{"compound": "a-Ge17Se83", "method": "r2SCAN+rVV10", "remark": "a learned potential made the glass", "optical relative permittivity ε_opt": 6.54, "relative permittivity εr (static)": 8.21}
{"compound": "a-Ge36As18Te46", "method": "r2SCAN+rVV10", "remark": "a learned potential made the glass", "optical relative permittivity ε_opt": 17.4, "relative permittivity εr (static)": 28.0}
{"compound": "a-Si0.78Zr0.22O0.348N1.101", "method": "r2SCAN+rVV10", "remark": "a learned potential made the glass", "optical relative permittivity ε_opt": 4.55, "relative permittivity εr (static)": 11.8}
{"compound": "a-(La2O3)0.76(Sc2O3)0.24", "method": "r2SCAN+rVV10", "remark": "a learned potential made the glass", "optical relative permittivity ε_opt": 4.38, "relative permittivity εr (static)": 26.6}
{"compound": "amorphous B65Al35 oxide", "method": "r2SCAN+rVV10", "remark": "a learned potential made the glass", "optical relative permittivity ε_opt": 2.32, "relative permittivity εr (static)": 4.66}
{"compound": "amorphous Si58Al42 oxynitride with 18% N", "method": "r2SCAN+rVV10", "remark": "a learned potential made the glass", "optical relative permittivity ε_opt": 2.73, "relative permittivity εr (static)": 6.33}
{"compound": "a-(HfO2)0.718(Sc2O3)0.282", "method": "r2SCAN+rVV10", "remark": "a learned potential made the glass", "optical relative permittivity ε_opt": 4.37, "relative permittivity εr (static)": 19.9}
{"compound": "a-(SnO2)0.71(WO3)0.16(ZnO)0.13", "method": "r2SCAN+rVV10", "remark": "a learned potential made the glass", "optical relative permittivity ε_opt": 4.25, "relative permittivity εr (static)": 15.8}
{"compound": "amorphous Zn75Si17Sn8 oxide", "method": "r2SCAN+rVV10", "remark": "a learned potential made the glass", "optical relative permittivity ε_opt": 3.62, "relative permittivity εr (static)": 11.8}
{"compound": "a-(SiO2)0.577(MgO)0.392(Al2O3)0.031", "method": "r2SCAN+rVV10", "remark": "a learned potential made the glass", "optical relative permittivity ε_opt": 2.54, "relative permittivity εr (static)": 7.23}
{"compound": "a-Ge31As19Se50", "method": "r2SCAN+rVV10", "remark": "a learned potential made the glass", "optical relative permittivity ε_opt": 9.22, "relative permittivity εr (static)": 13.7}
{"compound": "amorphous Ge40Ga25Se35", "method": "r2SCAN+rVV10", "remark": "a learned potential made the glass", "optical relative permittivity ε_opt": 13.9, "relative permittivity εr (static)": 19.9}